harmonic transition-state theory on optB88-vdW//rev-vdW-DF2 run on the reaction Ru(chd)(CO)3* → Ru(chd)(CO)2* + CO* on Ru(10-15) precovered with 5.9 O per nm², 1.69 nm² cell, chd: 1,3-cyclohexadiene (remark: the same calculation in rev-vdW-DF2 missed its lab check on clean surfaces' barriers; a ligand is bound by another atom than usual; the layer rearranges into a higher form than its reference, and a lower one may exist; an adsorbed state may be short-lived; the search may have missed a lower arrangement of the layer; may be too fast, as any rise to the separated fragments isn't counted) finished: log10(k1/s⁻¹), forward step, T = 200 °C = 12.1, log10(k1/s⁻¹), forward step, T = 300 °C = 12.2, log10(k1/s⁻¹), forward step, T = 400 °C = 12.3
harmonic transition-state theory on rev-vdW-DF2 run on reaction (Cp)* → cyclo[CCHCHCHCH]* + H* on Ir(211) precovered with 5.5 O per nm², periodic surface cell of 1.09 square nanometres (remark: this method missed its lab check on clean surfaces' barriers) finished: log10(k1/s⁻¹), forward step, T = 200 °C = 4.0, log10(k1/s⁻¹), forward step, T = 300 °C = 5.7, log10(k1/s⁻¹), forward step, T = 400 °C = 6.9, log10 of the backward rate constant in site⁻¹ s⁻¹ at 300 °C and unit coverages = 6.2
harmonic transition-state theory on r²SCAN+rVV10//rev-vdW-DF2 run on NH3* + F* → NH2* + HF* on Rh(111) predosed to 11.9 F per nm², periodic surface cell of 1.01 square nanometres (remark: the same calculation in rev-vdW-DF2 missed its lab check on clean surfaces' barriers; the barrier may be too high, as the path starts above the reactants' lowest state; the saddle has no imaginary mode on a rigid slab; the slab's lower magnetic state isn't used) finished: log10(kf/s⁻¹) at 200 °C, per site at unit coverages = -1.9, log10(kf/s⁻¹) at 300 °C, per site at unit coverages = 0.7, log10(kf/s⁻¹) at 400 °C, per site at unit coverages = 2.7
harmonic transition-state theory on optB88-vdW//rev-vdW-DF2 run on the reaction MoO2(acac)2* + O* → MoO2(acac)* + CH3C(O)2CHC(CH3)O* on Mo(321) precovered with 7.8 O per nm², 1.67 nm² cell, acac: acetylacetonate (remark: the same calculation in rev-vdW-DF2 missed its lab check on clean surfaces' barriers; the layer rearranges into a higher form than its reference, and a lower one may exist; only an estimate, as no saddle converged; may be too fast, as any rise to the separated fragments isn't counted) finished: log10(kf/s⁻¹) at 200 °C, per site at unit coverages = -20.6, log10(kf/s⁻¹) at 300 °C, per site at unit coverages = -15.2, log10(kf/s⁻¹) at 400 °C, per site at unit coverages = -11.4